Calculated properties

elementary step HCOOH* → HCO* + OH* over Ir(211) in the presence of 9.1 preadsorbed CO species per nm², surface cell area 1.09 nm² / rev-vdW-DF2 (remark: this method missed its lab check on clean surfaces' barriers) / Ea from the adsorbed reactant: 1.20 eV / reverse activation energy relative to the separately adsorbed products: 0.68 eV / Ea,app (from the gas-phase reactant): 0.61 eV / change in transition-state energy from the clean surface, with both energies relative to the gas: 1.24 eV
NH3* dissociation to NH2* + H* on C6H6/Mo(321) with 1.2 C6H6 species/nm², surface cell area 1.67 nm² / rev-vdW-DF2 (remark: this method missed its lab check on clean surfaces' barriers) / Ea from the adsorbed reactant: 0.61 eV / reverse activation energy relative to the separately adsorbed products: 2.02 eV
Al(CH3)3* → Al(CH3)2* + CH3* elementary step on rhodium (211) with 1.7 acac ligands per square nanometre, 1.78 nm² cell, acac: acetylacetonate / RPBE//rev-vdW-DF2 (remark: an adsorbed state may be short-lived; it may split as it lands; only an estimate, as no saddle converged) / Ea from the adsorbed reactant: 0.29 eV
dissociation of adsorbed NH2N into adsorbed NH2 and N on Pt(111) / rev-vdW-DF2 (remark: this method missed its lab check) / Ea from the adsorbed reactant: 1.07 eV
Ru(CH2CHCHCH2)(CO)3* dissociation to Ru(CH2CHCHCH)(CO)3* + H* on NH/Ru(0001) with 7.5 NH species/nm², surface cell area 1.59 nm² / r2SCAN+rVV10//rev-vdW-DF2 (remark: the same calculation in rev-vdW-DF2 missed its lab check on clean surfaces' barriers; a ligand is bound by another atom than usual; the layer has a lower arrangement that the search missed) / Ea from the adsorbed reactant: 0.36 eV
the reaction SiF2CH3* → CH3* + SiF2* on Ni/Si-terminated NiSi(010) (axes b < a < c) / rev-vdW-DF2 (remark: this method missed its lab check) / Ea from the adsorbed reactant: 0.87 eV
dissociation of adsorbed SiBr(CH3)2 into adsorbed Si(CH3)2 and Br on W(110) / r2SCAN+rVV10//rev-vdW-DF2 (remark: the same calculation in rev-vdW-DF2 missed its lab check) / Ea from the adsorbed reactant: 0.01 eV
SiH3Cl* dissociation into SiH3* and Cl* on Si-terminated NbSi2(10-12) with 16.3 preadsorbed F atoms per nm², surface cell area 1.53 nm² / optB88-vdW//rev-vdW-DF2 (remark: the same calculation in rev-vdW-DF2 missed its lab check on clean surfaces' barriers; the surface itself rearranges; an adsorbed state may be short-lived; it may split as it lands; the layer has a lower arrangement that the search missed; the barrier may be too high, as the path starts above the reactants' lowest state; the saddle has no imaginary mode on a rigid slab; the layer rearranges into a higher form than its reference, and a lower one may exist; may include a further rebuilding of the surface) / Ea from the adsorbed reactant: 3.57 eV
surface reaction CH3CH2CHC(a) → CH3CHCHC(a) + H(a) on the Si termination of hexagonal MoSi2(10-11) / r2SCAN+rVV10//rev-vdW-DF2 (remark: the same calculation in rev-vdW-DF2 missed its lab check) / Ea from the adsorbed reactant: 1.37 eV
reaction Al(C2H5)2(EtCp)* → Al(C2H5)(EtCp)* + C2H5* on Al-terminated Ni2Al3(10-11) / RPBE//rev-vdW-DF2 (remark: an adsorbate's ring lies on the surface, and has nearly left its metal) / Ea from the adsorbed reactant: 0.86 eV
elementary step AlHI2* + * → AlHI* + I* on NiAl(100) with Al termination / r2SCAN+rVV10//rev-vdW-DF2 (remark: the same calculation in rev-vdW-DF2 missed its lab check; the saddle has no imaginary mode on a rigid slab; an earlier saddle may be higher) / Ea from the adsorbed reactant: 0.01 eV / Ea,app (from the gas-phase reactant): -3.07 eV
reaction Sc(Me-amd)Cp2* → Sc(CH3NC(CH3)NCH2)Cp2* + H* on Al/Sc-terminated Al3Sc(111) precovered with 10.3 Sc per nm², 2.03 nm² cell, Me-amd: N,N'-dimethylacetamidinate / optB88-vdW//rev-vdW-DF2 (remark: the same calculation in rev-vdW-DF2 missed its lab check on clean surfaces' barriers; the program warned about an electronic state; an adsorbate's ring lies on the surface, and has nearly left its metal; an adsorbed state may be short-lived; it may split as it lands; further bonds break past the saddle) / Ea from the adsorbed reactant: 0.18 eV